Relaxed structures from a DFT study of these cases:
- dicarbonyl(cyclopentadienyl)cobalt adsorbed on a full inhibitor layer of acetic acid (bound by AcOH → C2H3O2* + ½ H2; 7.6 per nm²) on bare Ru(0001)
- the reaction [C2H3O2]* + CoCp(CO)2 → [C2H3O2]Co(C5H5)(CO)* + CO (CoCp(CO)2 = dicarbonyl(cyclopentadienyl)cobalt) at a full inhibitor layer of acetic acid (bound by AcOH → C2H3O2* + ½ H2; 7.6 per nm²) on bare Ru(0001)
- the reaction CoCp(CO)2 → C7H4CoO2* + H* (by C-H scission; CoCp(CO)2 = dicarbonyl(cyclopentadienyl)cobalt) at a full inhibitor layer of acetic acid (bound by AcOH → C2H3O2* + ½ H2; 7.6 per nm²) on bare Ru(0001)
- the reaction CoCp(CO)2 → Co(C5H5)(CO)* + CO* (CoCp(CO)2 = dicarbonyl(cyclopentadienyl)cobalt) at a full inhibitor layer of acetic acid (bound by AcOH → C2H3O2* + ½ H2; 7.6 per nm²) on bare Ru(0001)
- dicarbonyl(cyclopentadienyl)cobalt adsorbed on a full inhibitor layer of acetic acid (bound by AcOH → C2H3O2* + ½ H2; 7.6 per nm²), less one molecule per cell, on bare Ru(0001)
- the reaction CoCp(CO)2 → Co(C5H5)(CO)* + CO* (CoCp(CO)2 = dicarbonyl(cyclopentadienyl)cobalt) at a full inhibitor layer of acetic acid (bound by AcOH → C2H3O2* + ½ H2; 7.6 per nm²), less one molecule per cell, on bare Ru(0001)
- the reaction CoCp(CO)2 → C7H4CoO2* + H* (by C-H scission; CoCp(CO)2 = dicarbonyl(cyclopentadienyl)cobalt) at a full inhibitor layer of acetic acid (bound by AcOH → C2H3O2* + ½ H2; 7.6 per nm²), less one molecule per cell, on bare Ru(0001)
- the reaction [C2H3O2]* + CoCp(CO)2 → [C2H3O2]Co(C5H5)(CO)* + CO (CoCp(CO)2 = dicarbonyl(cyclopentadienyl)cobalt) at a full inhibitor layer of acetic acid (bound by AcOH → C2H3O2* + ½ H2; 7.6 per nm²), less one molecule per cell, on bare Ru(0001)

They can include metastable forms and reference structures, such as a clean host or a free molecule. Learned potentials proposed many of the starting structures, and made any amorphous part.

A slab (C29CoH38O24Ru100), relaxed in r2SCAN+rVV10 with the first 50 atoms held:
192
Lattice="13.485 0 0 -6.7425 11.6784 0 0 0 30" pbc="T T F"
Ru 0 1.557 6
Ru 2.697 1.557 6
Ru 5.394 1.557 6
Ru 8.091 1.557 6
Ru 10.788 1.557 6
Ru -1.349 3.893 6
Ru 1.348 3.893 6
Ru 4.045 3.893 6
Ru 6.742 3.893 6
Ru 9.439 3.893 6
Ru -2.697 6.229 6
Ru 0 6.229 6
Ru 2.697 6.229 6
Ru 5.394 6.229 6
Ru 8.091 6.229 6
Ru -4.046 8.564 6
Ru -1.349 8.564 6
Ru 1.348 8.564 6
Ru 4.045 8.564 6
Ru 6.742 8.564 6
Ru -5.394 10.9 6
Ru -2.697 10.9 6
Ru 0 10.9 6
Ru 2.697 10.9 6
Ru 5.394 10.9 6
Ru 1.348 0.779 8.126
Ru 4.045 0.779 8.126
Ru 6.742 0.779 8.126
Ru 9.439 0.779 8.126
Ru 12.136 0.779 8.126
Ru 0 3.114 8.126
Ru 2.697 3.114 8.126
Ru 5.394 3.114 8.126
Ru 8.091 3.114 8.126
Ru 10.788 3.114 8.126
Ru -1.349 5.45 8.126
Ru 1.348 5.45 8.126
Ru 4.045 5.45 8.126
Ru 6.742 5.45 8.126
Ru 9.439 5.45 8.126
Ru -2.697 7.786 8.126
Ru 0 7.786 8.126
Ru 2.697 7.786 8.126
Ru 5.394 7.786 8.126
Ru 8.091 7.786 8.126
Ru -4.046 10.121 8.126
Ru -1.349 10.121 8.126
Ru 1.348 10.121 8.126
Ru 4.045 10.121 8.126
Ru 6.742 10.121 8.126
Ru 0.001 1.563 10.249
Ru 5.394 1.562 10.25
Ru 8.092 1.55 10.241
Ru 6.744 3.882 10.211
Ru 9.446 3.89 10.248
Ru 8.09 6.219 10.226
Ru 4.048 8.568 10.248
Ru 2.7 1.558 10.263
Ru 10.794 1.561 10.257
Ru -1.347 3.897 10.254
Ru 1.35 3.899 10.258
Ru 4.044 3.897 10.252
Ru -2.709 6.237 10.255
Ru -0.003 6.234 10.255
Ru 2.693 6.223 10.252
Ru 5.388 6.225 10.252
Ru -4.052 8.56 10.256
Ru -1.354 8.57 10.259
Ru 1.349 8.569 10.252
Ru 6.755 8.565 10.261
Ru -5.404 10.891 10.262
Ru -2.701 10.902 10.267
Ru -0.009 10.898 10.255
Ru 2.694 10.901 10.257
Ru 5.396 10.903 10.256
Ru 6.709 5.435 12.247
Ru 1.342 0.754 12.292
Ru 4.083 0.817 12.303
Ru 6.768 0.77 12.276
Ru 9.486 0.797 12.298
Ru 12.14 0.775 12.296
Ru 0.027 3.118 12.29
Ru 2.672 3.128 12.303
Ru 5.403 3.135 12.277
Ru 8.099 3.124 12.262
Ru 10.812 3.15 12.296
Ru -1.375 5.452 12.288
Ru 1.328 5.485 12.298
Ru 4.052 5.46 12.32
Ru 9.395 5.451 12.301
Ru -2.698 7.802 12.306
Ru 0.015 7.778 12.29
Ru 2.72 7.807 12.277
Ru 5.391 7.755 12.271
Ru -1.366 10.105 12.31
Ru 1.323 10.149 12.297
Ru 4.031 10.102 12.294
Ru 6.744 10.11 12.319
Ru -4.062 10.159 12.32
Ru 8.074 7.782 12.399
H 6.884 6.832 13.351
H 5.71 9.094 14.043
O 6.944 0.665 14.317
O 12.001 0.755 14.348
O 5.369 3.027 14.327
O 0.213 3.113 14.344
O 8.097 3.27 14.303
O 0.134 7.633 14.348
O -2.586 7.972 14.349
O 2.821 7.973 14.331
C 7.732 8.322 14.297
O 1.394 0.619 14.352
O 9.759 0.878 14.368
O 4.288 1.062 14.371
O 2.455 3.152 14.378
O 10.948 3.352 14.373
O -1.514 5.343 14.357
O 9.021 5.319 14.383
O 4.031 5.419 14.37
O 1.246 5.69 14.366
C 6.712 9.317 14.437
O -1.443 9.905 14.378
O 3.903 9.927 14.397
O 1.232 10.363 14.375
O -4.044 10.488 14.396
C 10.889 0.864 14.932
C 4.89 2.025 14.923
C 1.327 3.126 14.936
C 8.464 4.31 14.908
C -2.041 4.362 14.944
C 0.702 6.674 14.935
C -1.999 8.922 14.938
C 3.278 8.975 14.942
C 0.777 11.402 14.925
C -4.594 11.477 14.946
O 5.37 6.962 15.268
C 4.575 5.984 15.351
C 8.298 8.076 15.597
H 9.132 7.414 15.765
C 6.735 9.733 15.842
H 6.201 10.595 16.217
C 2.391 0.076 16.4
C 10.94 0.983 16.428
C 5.068 2.001 16.414
C 1.265 3.146 16.437
C 8.154 4.346 16.37
C -2.097 4.415 16.444
C 0.702 6.692 16.436
C -1.997 8.854 16.436
C 3.048 8.999 16.416
C 0.909 11.556 16.411
H 2.807 1.072 16.464
H 7.094 4.589 16.461
C 7.866 9.121 16.475
H 3.353 4.763 16.595
H 1.98 9.119 16.577
H 7.524 0.922 16.68
H 11.825 1.551 16.709
H 6.005 2.493 16.664
C 4.224 5.401 16.696
H 1.881 11.209 16.741
H 5.06 0.981 16.788
H 10.041 1.461 16.811
H 0.542 2.409 16.781
H 8.312 3.363 16.814
H 10.653 3.718 16.832
H -1.124 4.137 16.845
H 0.936 4.135 16.752
H -2.332 5.429 16.765
H -0.099 6.044 16.789
H 1.649 6.319 16.819
H 0.514 7.694 16.808
H -1.799 7.832 16.752
Co 6.454 7.841 16.76
H -2.99 9.122 16.795
H -3.648 11.049 16.83
H 4.264 2.562 16.891
H 2.232 2.952 16.887
H 8.732 5.102 16.886
H 3.35 8.051 16.852
H -1.263 9.532 16.865
H 3.584 9.809 16.894
H 0.144 10.964 16.915
H 4.283 11.669 16.873
H 1.455 0.069 16.956
H 5.064 4.801 17.053
H 4.063 6.183 17.439
H -5.121 9.443 17.376
C 6.988 6.673 17.932
C 5.559 8.596 18.01
O 7.371 6.088 18.85
O 5.107 9.176 18.901

A slab (C29CoH38O24Ru100), relaxed in r2SCAN+rVV10 with the first 50 atoms held:
192
Lattice="13.485 0 0 -6.7425 11.6784 0 0 0 30" pbc="T T F"
Ru 0 1.557 6
Ru 2.697 1.557 6
Ru 5.394 1.557 6
Ru 8.091 1.557 6
Ru 10.788 1.557 6
Ru -1.349 3.893 6
Ru 1.348 3.893 6
Ru 4.045 3.893 6
Ru 6.742 3.893 6
Ru 9.439 3.893 6
Ru -2.697 6.229 6
Ru 0 6.229 6
Ru 2.697 6.229 6
Ru 5.394 6.229 6
Ru 8.091 6.229 6
Ru -4.046 8.564 6
Ru -1.349 8.564 6
Ru 1.348 8.564 6
Ru 4.045 8.564 6
Ru 6.742 8.564 6
Ru -5.394 10.9 6
Ru -2.697 10.9 6
Ru 0 10.9 6
Ru 2.697 10.9 6
Ru 5.394 10.9 6
Ru 1.348 0.779 8.126
Ru 4.045 0.779 8.126
Ru 6.742 0.779 8.126
Ru 9.439 0.779 8.126
Ru 12.136 0.779 8.126
Ru 0 3.114 8.126
Ru 2.697 3.114 8.126
Ru 5.394 3.114 8.126
Ru 8.091 3.114 8.126
Ru 10.788 3.114 8.126
Ru -1.349 5.45 8.126
Ru 1.348 5.45 8.126
Ru 4.045 5.45 8.126
Ru 6.742 5.45 8.126
Ru 9.439 5.45 8.126
Ru -2.697 7.786 8.126
Ru 0 7.786 8.126
Ru 2.697 7.786 8.126
Ru 5.394 7.786 8.126
Ru 8.091 7.786 8.126
Ru -4.046 10.121 8.126
Ru -1.349 10.121 8.126
Ru 1.348 10.121 8.126
Ru 4.045 10.121 8.126
Ru 6.742 10.121 8.126
Ru 0.001 1.563 10.249
Ru 5.394 1.562 10.249
Ru 8.093 1.55 10.241
Ru 6.744 3.883 10.211
Ru 9.446 3.89 10.248
Ru 8.091 6.219 10.227
Ru 4.049 8.568 10.248
Ru 2.7 1.558 10.263
Ru 10.794 1.561 10.257
Ru -1.347 3.897 10.254
Ru 1.35 3.899 10.258
Ru 4.044 3.897 10.252
Ru -2.708 6.237 10.255
Ru -0.003 6.234 10.255
Ru 2.693 6.223 10.252
Ru 5.389 6.225 10.252
Ru -4.052 8.56 10.256
Ru -1.354 8.57 10.259
Ru 1.349 8.569 10.252
Ru 6.755 8.564 10.261
Ru -5.404 10.891 10.263
Ru -2.701 10.902 10.267
Ru -0.009 10.898 10.255
Ru 2.694 10.901 10.257
Ru 5.396 10.903 10.256
Ru 6.71 5.435 12.247
Ru 1.343 0.754 12.292
Ru 4.084 0.817 12.303
Ru 6.768 0.77 12.276
Ru 9.486 0.797 12.298
Ru 12.14 0.775 12.296
Ru 0.027 3.118 12.29
Ru 2.673 3.128 12.302
Ru 5.403 3.135 12.277
Ru 8.099 3.124 12.262
Ru 10.812 3.149 12.296
Ru -1.375 5.451 12.288
Ru 1.329 5.485 12.298
Ru 4.052 5.459 12.319
Ru 9.395 5.451 12.301
Ru -2.698 7.802 12.306
Ru 0.015 7.778 12.29
Ru 2.72 7.807 12.277
Ru 5.391 7.754 12.272
Ru -1.366 10.105 12.31
Ru 1.324 10.149 12.298
Ru 4.031 10.101 12.294
Ru 6.746 10.111 12.318
Ru -4.061 10.16 12.32
Ru 8.073 7.784 12.4
H 6.889 6.832 13.353
H 5.724 9.16 14.029
O 6.943 0.665 14.315
O 12.001 0.753 14.349
O 5.37 3.029 14.327
O 0.215 3.113 14.344
O 8.098 3.269 14.303
O 0.134 7.631 14.348
O -2.584 7.969 14.347
O 2.82 7.972 14.33
C 7.732 8.33 14.302
O 1.397 0.619 14.351
O 9.759 0.876 14.367
O 4.29 1.064 14.371
O 2.457 3.152 14.378
O 10.949 3.35 14.372
O -1.514 5.341 14.358
O 9.022 5.318 14.383
O 4.034 5.422 14.368
O 1.247 5.689 14.365
O -1.441 9.901 14.378
O 3.906 9.924 14.397
O 1.234 10.364 14.378
O -4.038 10.49 14.396
C 6.724 9.328 14.456
C 10.888 0.861 14.933
C 4.892 2.027 14.923
C 1.329 3.127 14.936
C 8.466 4.308 14.909
C -2.04 4.359 14.944
C 0.703 6.672 14.935
C -1.992 8.915 14.937
C 3.28 8.973 14.942
C 0.776 11.404 14.925
C -4.59 11.478 14.946
C 4.579 5.99 15.347
O 5.371 6.97 15.262
C 8.304 8.077 15.601
H 9.136 7.411 15.764
C 6.75 9.738 15.859
H 6.217 10.599 16.238
C 2.395 0.08 16.4
C 10.938 0.975 16.429
C 5.07 2.005 16.414
C 1.268 3.148 16.437
C 8.159 4.342 16.371
C -2.093 4.408 16.444
C 0.701 6.688 16.436
C -1.978 8.84 16.435
C 3.052 8.995 16.416
C 0.9 11.563 16.412
H 2.807 1.078 16.463
H 7.101 4.59 16.464
C 7.879 9.117 16.487
H 3.358 4.768 16.593
H 1.983 9.103 16.579
H 7.568 0.937 16.666
H 11.822 1.543 16.713
H 6.012 2.488 16.663
C 4.23 5.406 16.693
H -1.856 7.804 16.746
H 5.051 0.987 16.791
H 10.038 1.449 16.812
H 0.543 2.413 16.783
H 8.314 3.358 16.813
H 10.657 3.712 16.832
H -1.12 4.127 16.843
H 0.943 4.138 16.751
H -2.326 5.421 16.769
H -0.101 6.04 16.787
H 1.647 6.315 16.82
H 0.512 7.689 16.81
Co 6.459 7.843 16.763
H -2.941 9.186 16.808
H -3.642 11.056 16.831
H 1.844 11.166 16.764
H 4.271 2.576 16.889
H 2.236 2.951 16.886
H 8.741 5.095 16.889
H 3.365 8.05 16.85
H -1.187 9.457 16.854
H 3.581 9.81 16.894
H 0.091 11.025 16.908
H 4.282 11.659 16.869
H 1.459 0.07 16.956
H 5.07 4.805 17.048
H 4.07 6.186 17.438
H -5.107 9.429 17.391
C 6.984 6.667 17.929
C 5.562 8.592 18.015
O 7.361 6.076 18.847
O 5.107 9.167 18.907

A slab (C28CoH38O23Ru100), relaxed in r2SCAN+rVV10 with the first 50 atoms held:
190
Lattice="13.485 0 0 -6.7425 11.6784 0 0 0 30" pbc="T T F"
Ru 0 1.557 6
Ru 2.697 1.557 6
Ru 5.394 1.557 6
Ru 8.091 1.557 6
Ru 10.788 1.557 6
Ru -1.349 3.893 6
Ru 1.348 3.893 6
Ru 4.045 3.893 6
Ru 6.742 3.893 6
Ru 9.439 3.893 6
Ru -2.697 6.229 6
Ru 0 6.229 6
Ru 2.697 6.229 6
Ru 5.394 6.229 6
Ru 8.091 6.229 6
Ru -4.046 8.564 6
Ru -1.349 8.564 6
Ru 1.348 8.564 6
Ru 4.045 8.564 6
Ru 6.742 8.564 6
Ru -5.394 10.9 6
Ru -2.697 10.9 6
Ru 0 10.9 6
Ru 2.697 10.9 6
Ru 5.394 10.9 6
Ru 1.348 0.779 8.126
Ru 4.045 0.779 8.126
Ru 6.742 0.779 8.126
Ru 9.439 0.779 8.126
Ru 12.136 0.779 8.126
Ru 0 3.114 8.126
Ru 2.697 3.114 8.126
Ru 5.394 3.114 8.126
Ru 8.091 3.114 8.126
Ru 10.788 3.114 8.126
Ru -1.349 5.45 8.126
Ru 1.348 5.45 8.126
Ru 4.045 5.45 8.126
Ru 6.742 5.45 8.126
Ru 9.439 5.45 8.126
Ru -2.697 7.786 8.126
Ru 0 7.786 8.126
Ru 2.697 7.786 8.126
Ru 5.394 7.786 8.126
Ru 8.091 7.786 8.126
Ru -4.046 10.121 8.126
Ru -1.349 10.121 8.126
Ru 1.348 10.121 8.126
Ru 4.045 10.121 8.126
Ru 6.742 10.121 8.126
Ru 0.004 1.562 10.246
Ru 2.69 6.226 10.249
Ru 5.39 6.223 10.247
Ru -4.045 8.557 10.245
Ru 4.047 8.565 10.244
Ru 6.747 8.562 10.245
Ru -5.394 10.899 10.244
Ru 5.395 10.907 10.241
Ru 2.703 1.554 10.259
Ru 5.4 1.551 10.262
Ru 8.092 1.555 10.269
Ru 10.789 1.561 10.261
Ru -1.35 3.891 10.256
Ru 1.351 3.898 10.254
Ru 4.052 3.889 10.253
Ru 6.746 3.896 10.263
Ru 9.439 3.892 10.27
Ru -2.707 6.222 10.252
Ru -0.003 6.232 10.254
Ru 8.088 6.224 10.252
Ru -1.347 8.567 10.258
Ru 1.353 8.568 10.256
Ru -2.698 10.895 10.261
Ru -0.003 10.901 10.266
Ru 2.697 10.906 10.262
Ru 5.424 7.8 12.243
Ru 6.729 10.093 12.249
Ru 1.351 0.738 12.289
Ru 4.065 0.782 12.306
Ru 6.774 0.753 12.313
Ru 9.487 0.794 12.32
Ru 12.14 0.778 12.282
Ru 0.034 3.11 12.292
Ru 2.673 3.122 12.291
Ru 5.39 3.081 12.301
Ru 8.092 3.11 12.298
Ru 10.81 3.145 12.309
Ru -1.367 5.444 12.283
Ru 4.046 5.448 12.284
Ru 9.386 5.449 12.321
Ru 1.337 5.482 12.299
Ru 6.692 5.486 12.308
Ru -2.695 7.794 12.284
Ru 0.026 7.776 12.293
Ru 2.741 7.807 12.291
Ru 8.069 7.792 12.27
Ru -4.097 10.114 12.291
Ru -1.377 10.093 12.315
Ru 1.341 10.136 12.304
Ru 4.075 10.091 12.287
O 12.027 0.729 14.333
H 7.553 3.551 14.299
O -1.442 5.332 14.334
O 4.145 5.47 14.34
O 0.173 7.637 14.346
O -2.657 7.941 14.324
O 1.32 0.47 14.357
O 6.946 0.575 14.382
O 9.784 0.818 14.406
O 4.165 0.925 14.381
O 5.285 2.873 14.364
O 0.237 3.066 14.353
O 2.475 3.116 14.353
O 10.978 3.363 14.382
O 9.181 5.622 14.362
O 1.296 5.696 14.362
O 6.372 5.702 14.377
O 3.001 7.951 14.374
O 4.19 9.847 14.364
O -1.554 9.895 14.382
O -4.425 10.145 14.362
O 1.274 10.281 14.379
C 10.927 0.754 14.945
C 4.733 1.896 14.946
C 1.357 3.037 14.93
C -1.961 4.359 14.939
C 5.243 5.577 14.943
C 0.777 6.696 14.929
C -2.143 8.919 14.931
C -4.998 11.114 14.939
C 3.635 8.874 14.951
C 0.728 11.257 14.957
H 8.958 2.91 15.214
C 8.144 3.634 15.234
C 8.673 5.031 15.365
H 7.444 3.392 16.032
C 11.015 0.702 16.442
C 4.794 1.91 16.445
C 1.367 2.909 16.425
C -1.934 4.419 16.435
C 5.219 5.601 16.439
C 0.862 6.781 16.424
C 3.797 8.811 16.443
C -2.235 8.906 16.427
C -5.216 11.008 16.42
O 8.69 5.634 16.473
C 0.663 11.24 16.456
H 5.843 1.895 16.74
H 2.152 2.22 16.726
H 1.015 7.819 16.717
H 4.853 8.927 16.697
H -5.271 9.964 16.725
H -0.38 11.108 16.749
H -6.122 11.544 16.697
H 4.8 11.47 16.729
H 11.609 1.548 16.79
H 0.405 2.55 16.783
H 4.349 2.832 16.819
H -0.902 4.318 16.77
H 5.872 4.823 16.836
H -2.319 5.386 16.763
H 4.202 5.47 16.804
H 1.673 6.159 16.796
H 5.633 6.544 16.796
H 3.422 7.873 16.839
H -2.969 8.169 16.75
H -1.256 8.653 16.838
H -2.507 9.898 16.788
H 7.749 0.516 16.857
H 10.032 0.717 16.906
H 4.289 1.044 16.869
H 10.948 3.628 16.87
H 1.583 3.885 16.865
H -0.083 6.442 16.854
H 3.261 9.644 16.898
H 1.253 10.424 16.865
H -4.375 11.471 16.94
H 9.113 2.695 17.751
Co 8.288 5.355 18.313
H 6.558 3.031 18.525
C 7.794 6.985 18.481
C 8.781 3.335 18.555
O 7.43 8.076 18.612
C 7.422 3.525 18.941
H 10.708 4.164 19.346
C 9.631 4.12 19.388
C 7.42 4.51 19.955
C 8.788 4.878 20.231
H 6.551 4.919 20.448
H 9.102 5.608 20.96

A slab (C29CoH38O24Ru100), relaxed in r2SCAN+rVV10 with the first 50 atoms held:
192
Lattice="13.485 0 0 -6.7425 11.6784 0 0 0 30" pbc="T T F"
Ru 0 1.557 6
Ru 2.697 1.557 6
Ru 5.394 1.557 6
Ru 8.091 1.557 6
Ru 10.788 1.557 6
Ru -1.349 3.893 6
Ru 1.348 3.893 6
Ru 4.045 3.893 6
Ru 6.742 3.893 6
Ru 9.439 3.893 6
Ru -2.697 6.229 6
Ru 0 6.229 6
Ru 2.697 6.229 6
Ru 5.394 6.229 6
Ru 8.091 6.229 6
Ru -4.046 8.564 6
Ru -1.349 8.564 6
Ru 1.348 8.564 6
Ru 4.045 8.564 6
Ru 6.742 8.564 6
Ru -5.394 10.9 6
Ru -2.697 10.9 6
Ru 0 10.9 6
Ru 2.697 10.9 6
Ru 5.394 10.9 6
Ru 1.348 0.779 8.126
Ru 4.045 0.779 8.126
Ru 6.742 0.779 8.126
Ru 9.439 0.779 8.126
Ru 12.136 0.779 8.126
Ru 0 3.114 8.126
Ru 2.697 3.114 8.126
Ru 5.394 3.114 8.126
Ru 8.091 3.114 8.126
Ru 10.788 3.114 8.126
Ru -1.349 5.45 8.126
Ru 1.348 5.45 8.126
Ru 4.045 5.45 8.126
Ru 6.742 5.45 8.126
Ru 9.439 5.45 8.126
Ru -2.697 7.786 8.126
Ru 0 7.786 8.126
Ru 2.697 7.786 8.126
Ru 5.394 7.786 8.126
Ru 8.091 7.786 8.126
Ru -4.046 10.121 8.126
Ru -1.349 10.121 8.126
Ru 1.348 10.121 8.126
Ru 4.045 10.121 8.126
Ru 6.742 10.121 8.126
Ru 0.004 1.562 10.246
Ru 2.691 6.226 10.25
Ru 5.39 6.223 10.247
Ru -4.045 8.557 10.245
Ru 4.047 8.564 10.244
Ru 6.747 8.562 10.245
Ru -5.394 10.899 10.243
Ru 5.396 10.907 10.241
Ru 2.703 1.554 10.259
Ru 5.4 1.551 10.262
Ru 8.092 1.555 10.27
Ru 10.789 1.56 10.26
Ru -1.35 3.891 10.256
Ru 1.351 3.898 10.254
Ru 4.052 3.889 10.253
Ru 6.746 3.896 10.263
Ru 9.439 3.892 10.27
Ru -2.707 6.222 10.252
Ru -0.003 6.232 10.254
Ru 8.088 6.224 10.252
Ru -1.347 8.567 10.257
Ru 1.353 8.568 10.257
Ru -2.698 10.895 10.26
Ru -0.003 10.902 10.266
Ru 2.697 10.906 10.262
Ru 5.424 7.8 12.244
Ru 6.729 10.093 12.249
Ru 1.351 0.738 12.288
Ru 4.065 0.782 12.305
Ru 6.774 0.753 12.313
Ru 9.487 0.793 12.32
Ru 12.14 0.778 12.283
Ru 0.034 3.11 12.292
Ru 2.673 3.122 12.291
Ru 5.389 3.081 12.301
Ru 8.092 3.111 12.3
Ru 10.81 3.145 12.308
Ru -1.367 5.443 12.283
Ru 4.047 5.449 12.286
Ru 9.386 5.45 12.321
Ru 1.337 5.482 12.299
Ru 6.692 5.487 12.308
Ru -2.695 7.794 12.282
Ru 0.026 7.775 12.294
Ru 2.741 7.806 12.292
Ru 8.069 7.792 12.27
Ru -4.097 10.114 12.29
Ru -1.377 10.093 12.313
Ru 1.341 10.136 12.303
Ru 4.075 10.091 12.287
O 12.027 0.726 14.334
H 7.547 3.564 14.267
O -1.442 5.328 14.333
O 4.151 5.471 14.343
O 0.171 7.635 14.346
O -2.66 7.941 14.32
O 1.32 0.469 14.357
O 6.944 0.572 14.383
O 9.784 0.814 14.406
O 4.164 0.924 14.38
O 5.283 2.874 14.361
O 0.238 3.064 14.351
O 2.475 3.115 14.353
O 10.979 3.359 14.379
O 9.184 5.618 14.363
O 1.295 5.696 14.362
O 6.378 5.706 14.378
O 2.999 7.952 14.376
O 4.189 9.847 14.363
O -1.556 9.895 14.379
O -4.426 10.145 14.361
O 1.271 10.278 14.377
C 10.926 0.746 14.945
C 4.73 1.898 14.944
C 1.357 3.035 14.93
C -1.962 4.355 14.938
C 5.249 5.581 14.945
C 0.772 6.692 14.93
C -2.15 8.922 14.927
C -4.999 11.113 14.939
C 3.628 8.878 14.952
C 0.722 11.251 14.957
H 8.942 2.885 15.178
C 8.139 3.621 15.204
C 8.686 5.008 15.36
H 7.429 3.375 15.992
C 11.012 0.691 16.443
C 4.795 1.911 16.443
C 1.363 2.907 16.424
C -1.935 4.409 16.433
C 5.226 5.62 16.441
C 0.85 6.771 16.426
C 3.776 8.829 16.446
C -2.255 8.91 16.421
C -5.218 11.006 16.42
O 8.725 5.583 16.483
C 0.647 11.224 16.456
H 5.843 1.839 16.731
H 2.19 2.275 16.736
H 0.981 7.81 16.727
H -3.02 8.2 16.731
H 4.829 8.947 16.709
H -5.275 9.962 16.723
H -0.399 11.106 16.74
H -6.124 11.543 16.696
H 4.872 11.508 16.729
H 11.525 1.586 16.797
H 0.423 2.483 16.77
H 4.403 2.857 16.818
H -0.914 4.232 16.771
H -2.25 5.396 16.771
H 4.225 5.407 16.81
H 1.675 6.164 16.795
H 5.545 6.607 16.778
H 3.393 7.897 16.849
H -1.292 8.606 16.837
H -2.485 9.91 16.788
H 7.746 0.492 16.867
H 10.028 0.621 16.9
H 4.249 1.073 16.872
H 10.892 3.66 16.861
H 1.502 3.896 16.866
H 5.954 4.918 16.852
H -0.087 6.409 16.853
H 3.238 9.669 16.885
H 1.221 10.396 16.862
H -4.377 11.468 16.941
H 9.058 2.608 17.689
Co 8.318 5.274 18.322
H 6.51 3.008 18.458
C 8.742 3.234 18.51
C 7.841 6.907 18.508
O 7.497 8.003 18.645
C 7.387 3.459 18.894
C -2.204 6.898 19.231
H 10.69 3.976 19.333
C 9.612 3.966 19.37
C 7.413 4.416 19.934
O -2.51 7.506 20.133
C 8.789 4.729 20.229
H 6.556 4.843 20.431
H 9.12 5.427 20.983
